Computed values

Task: estimate the HSE result for Ta4RhNi in I422.
Answer: bulk elastic modulus 239 GPa

Task: estimate the GGA-PBEsol result for La3Co7Pd2 in #166.
Answer: bulk elastic modulus 125 GPa

Q: What does GGA-PBEsol give for Zr5Zn4Al in #123?
A: The bulk elastic modulus is 113 GPa.

Q: What does HSEsol give for Pd3Se2 in #155?
A: The bulk elastic modulus is 109 GPa.

Task: estimate the PET-OMat-S (machine-learned potential) result for V3Cr3RhGa in #146.
Answer: bulk elastic modulus 194 GPa

Task: estimate the PET-MAD-S 1.6 (machine-learned potential) result for SrPdCu4 in #187.
Answer: bulk elastic modulus 82 GPa

Task: estimate the PET-MAD-S 1.6 (machine-learned potential) result for Li2CuAsS4 in #7.
Answer: bulk elastic modulus 43 GPa

Q: What does PET-OMat-S (machine-learned potential) give for TiFe5B2 in Immm?
A: The bulk elastic modulus is 181 GPa.

Q: What does SevenNet-0 (machine-learned potential) give for CaLaFe4Si4 in P4/mmm?
A: The bulk elastic modulus is 111 GPa.

Q: What does MACE-MPA-0 (machine-learned potential) give for SrSi4O9 in #5?
A: The bulk elastic modulus is 146 GPa.

Task: estimate the PET-OMAD-S (machine-learned potential) result for TaMo in C2/m.
Answer: bulk elastic modulus 221 GPa

Task: estimate the r²SCAN result for Sc2Pd3ZnSi4 in P-4m2 (on the lattice of Y2Pd3ZnSi4).
Answer: bulk elastic modulus 102 GPa

Task: estimate the GGA-PBEsol result for Mo2Ru7Co3 in #6.
Answer: bulk elastic modulus 313 GPa

Task: estimate the MACE-MPA-0 (machine-learned potential) result for MnFePtNi5 in #38 (at the lattice parameters of MnFeCoNi5).
Answer: bulk elastic modulus 281 GPa

Q: What does PET-OMat-S (machine-learned potential) give for Ti3Nb3Au2 in #155?
A: The bulk elastic modulus is 155 GPa.

Task: estimate the PET-OMat-S (machine-learned potential) result for PtMn8 in #139.
Answer: bulk elastic modulus 94 GPa

Q: What does r²SCAN give for CaAuGa3 in #107?
A: The bulk elastic modulus is 72 GPa.

Q: What does PET-OMat-S+D3(BJ) (machine-learned potential) give for HfSn2PtSe8 in P2/m?
A: The bulk elastic modulus is 38 GPa.

Task: estimate the PET-OMat-S (machine-learned potential) result for ZrNb4N5 in #12.
Answer: bulk elastic modulus 266 GPa

Q: What does PET-OMat-S+D3(BJ) (machine-learned potential) give for In3GaTe4 in #156?
A: The bulk elastic modulus is 25 GPa.

Task: estimate the MACE-MPA-0 (machine-learned potential) result for Ga4SnSb2Se in #121.
Answer: bulk elastic modulus 45 GPa

Q: What does MACE-MPA-0 (machine-learned potential) give for Ti3SnN in #63?
A: The bulk elastic modulus is 144 GPa.

Q: What does r²SCAN give for Nb6MnTl in #200?
A: The bulk elastic modulus is 184 GPa.

Q: What does SevenNet-0 (machine-learned potential) give for InTiTe2 in #123?
A: The bulk elastic modulus is 51 GPa.

Q: What does SevenNet-l3i5 (machine-learned potential) give for BaFe2Ga5 in #71 (remark: doubtful: it relaxed to a cell whose proportions differ from the given one's by over 8%)?
A: The bulk elastic modulus is 42 GPa.

Task: estimate the PET-OMat-S (machine-learned potential) result for Pt3PdFe4 in #99.
Answer: bulk elastic modulus 180 GPa

Task: estimate the PET-OMat-S (machine-learned potential) result for Ti2CdI4 in #12 (remark: doubtful: it relaxed to a cell whose proportions differ from the given one's by over 8%).
Answer: bulk elastic modulus 8 GPa

Task: estimate the MACE-MPA-0 (machine-learned potential) result for Ca2BiTaO6 in #12.
Answer: bulk elastic modulus 133 GPa

Q: What does PET-OMat-S (machine-learned potential) give for EuZn in #62 (at the lattice parameters of EuAg)?
A: The bulk elastic modulus is 23 GPa.

Q: What does PET-OMat-S (machine-learned potential) give for PrRhNiSnSb in #129?
A: The bulk elastic modulus is 105 GPa.

Task: estimate the LDA result for joséite-B (Bi4Te2S).
Answer: bulk elastic modulus 47 GPa

Q: What does MACE-MPA-0 (machine-learned potential) give for Ni4Pd3In3 in #10?
A: The bulk elastic modulus is 107 GPa.